compound & symmetry & case & theory & result \\
\hline
Ga2BN2P & Imm2 & - & DFT (PBEsol) & ΘD (elastic) 685.0 K \\
CrAl & Imma & (110) surface, 3.7 Å film & DFT (LDA) & calculated VBM–CBM gap 0.00 eV \\
monoclinic MgZn5S4Se2 & No. 8 & neutral selenium on the zinc site (site 5 of 5), relative to the pure elements, supercell of 24 atoms & r2SCAN+D4 & E_form 4.21 eV \\
rhombohedral ordered Hf1.5Zr0.5CN & No. 160 & - & r2SCAN+D3(BJ) & D(E) averaged from about 0.4 eV below to about 0.4 eV above EF 0.218 states/eV per atom \\